{"compound": "SiFI* dissociation into SiI* and F* on the Si-terminated C49-TiSi2(021) surface (a < c < b)", "method": "rev-vdW-DF2", "stretched F-Si bond length in the TS geometry (bond breaking) [Å]": 2.12, "modulus of the imaginary harmonic frequency of the transition structure on a rigid slab [cm-1]": 175, "net Bader charge of the adsorbate at the transition state [e]": -0.71, "zero-point energy correction to the forward activation energy [eV]": -0.03}
{"compound": "amorphous organosilicate dielectric (SiCOH) with a CH2 bridge fraction of 0.25 (model composition Si32C16O48H32)", "system": "one HF molecule, closest guest–host pair H···O at 1.57 Å, in one cell's bottleneck, bounded by a ring of 9 Si, 1 C and 8 O and centred 2.17 Å from the nearest atom of the glass without the guest", "method": "transition-state theory on r2SCAN+rVV10", "remark": "not checked against measurements; the glass is a bond-switching model; uncertain by an order of magnitude or more; a real film may be far more permeable", "log10 P at 200 °C for that cell (dilute-gas permeability P in mol/(m·s·Pa))": -15.5, "log10 P at 400 °C for that cell (dilute-gas permeability P in mol/(m·s·Pa))": -15.4}
{"compound": "hydroxylated α-Al2O3(0001), with 15.3 bridging OH per nm²", "system": "surface O atom (bonded to H and 2 Al, and to Hf of the adsorbate; donating 2 H bonds to O; level with the adsorbate-free surface's top heavy atom) beside the adsorbed product of the step O-H* + O-Hf(OH)3* → (O)2Hf(OH)2* + H2O (earlier: HfCl4 binds at O-H and loses Cl as HCl, then H2O replaces the grafted group's Cl with OH, releasing HCl (three times)), coverage 0.73 per nm²", "method": "PBEsol ΔSCF on r2SCAN+rVV10 geometries", "remark": "its lab check passed, but had no case like this; the product may have lower forms", "O 1s core ionization energy (relative to the vacuum level of the surface with no adsorbate, calibrated using one experimental peak) [eV]": 535.83, "O 1s binding energy shift relative to the substrate peak [eV]": 1.49}
{"compound": "tetragonal (P42/nmc) ZrO2 with La on 6.25% of the cation sites and H on 3.12% of the anion sites", "system": "stress-free, one quasi-random Zr30La2O62H2 cell", "method": "DFT-HSE06", "remark": "not checked against measurements", "computed bandgap energy (counting any defect levels) [eV]": 5.27}
{"compound": "gas-phase elimination of atomic chlorine from AlCl2(SH)⁺ yielding AlCl(SH)⁺", "method": "ωB97M-V//ωB97X-D3(BJ)", "remark": "not checked against measurements", "reaction energy for dissociation at 0 K [eV]": 2.33}
{"compound": "net ALD reaction Ta(CH3O)5(g) + 3 Al(CH3)3(g) → Al3Ta(s) + 9 CH4(g) + 3 H2(g) + 5 CO(g)", "method": "rev-vdW-DF2", "remark": "this method missed its lab check, putting depositions too far uphill", "reaction energy (electronic) [eV]": 4.46, "ΔG at 200 °C with each gas at 1 bar [eV]": -3.72, "ΔG at 300 °C with each gas at 1 bar [eV]": -5.20, "ΔG at 400 °C with each gas at 1 bar [eV]": -6.65}
{"compound": "a-InGaZnO4", "system": "H atom (neighbours Zn at 1.66 Å (which has 3 O), Zn at 1.69 Å (3 O); nearest O at 2.62 and 2.89 Å) at interstitial H (charge -1; as H on metal; nearest metals Zn at 1.7 Å, Zn at 1.7 Å, Ga at 2.8 Å, Zn at 3.4 Å and Ga at 3.5 Å)", "method": "HSE06 on r2SCAN geometries", "remark": "such values missed their lab check, which had only other elements; a learned potential made the glass; usually not the lowest form at this charge; includes a lasting rearrangement of the glass", "²H quadrupole coupling C_Q (eQV_zz/h) [MHz]": 0.064, "quadrupole asymmetry parameter η": 0.45}
{"compound": "isolated system of two neutral cadmium atoms", "system": "ΔE = E_pair − ΣE_atom, lowest electronic state identified", "method": "scalar-relativistic ωB97M-V", "remark": "not checked against measurements", "interaction potential at an internuclear distance of 0.8 Å [eV]": 644.8, "interaction potential at an internuclear distance of 0.9 Å [eV]": 408.0, "interaction potential at an internuclear distance of 1 Å [eV]": 264.9, "interaction potential at an internuclear distance of 1.1 Å [eV]": 174.9, "interaction potential at an internuclear distance of 1.2 Å [eV]": 116.7, "interaction potential at an internuclear distance of 1.3 Å [eV]": 77.39}